Calculated properties

[PBEsol] Ta2WB4 (Imm2, no. 44): enthalpy of formation = -0.69 eV/atom
[Meep, on r²SCAN with the gap of HSE06] Ba9Pb16Zr6Ti2O25Se2S14 (Fmm2, no. 42), gap: HSE06: mask's best-focus shift between two pitches = 6.8 nm, dense-line contrast of the mask = 98.2 %
[r²SCAN+rVV10] Be3SiAs2Po2 (P-4m2, no. 115), temperature: 300: maximum directional lattice thermal conductivity at 300 K from the Boltzmann transport equation with r2SCAN = 55.34 W/(m·K), directionally averaged lattice thermal conductivity κ_l at 300 K for a monoisotopic composition (Peierls–Boltzmann equation, r2SCAN) = 44.05 W/(m·K), fractional four-phonon contribution to the inverse lifetime of heat-carrying phonons at 300 K from Boltzmann transport theory at the r2SCAN level = 12.0 %, thermal-conductivity-weighted median phonon mean free path at 300 K from r2SCAN BTE calculations = 174.4 nm, BTE-calculated LTC along the a axis at 300 K using r2SCAN = 55.34 W/(m·K), lattice thermal conductivity along the b axis at 300 K (BTE, r2SCAN) = 55.34 W/(m·K)
[HSE06] Cs4CdGa12Sb6P4 (Cm, no. 8): calculated min. direct gap = 0.87 eV
[HSE06, on the structure from r²SCAN, of the electrons alone, at long wavelengths] Zn2HfTiN4 (Pc): HSE06 refractive index = 2.768, birefringence Δn calculated with HSE06 = 0.326
[r2SCAN] pyrochlore yttrium pyrogermanate (Fd-3m, no. 227): total magnetic moment per atom = 0.00 μ_B/atom
[a photodiode's simulation (drift-diffusion from r²SCAN+rVV10 and HSE06, with an input set by hand)] NaSiB3 (R-3m, no. 166), wavelength: 355, thickness: 2000, diameter: 50, bias: 3, gap: HSE06, bands: semilocal, shift: -0.2 (remark: with an input set by hand): photodetector bandwidth = 3.00 GHz, QE at 355 nm = 100 %, bandwidth × quantum efficiency = 3.00 GHz, saturation photocurrent density = 232.0 A/cm²
[HSE06] ScInO3 (R-3, no. 148): calculated min. direct gap = 5.09 eV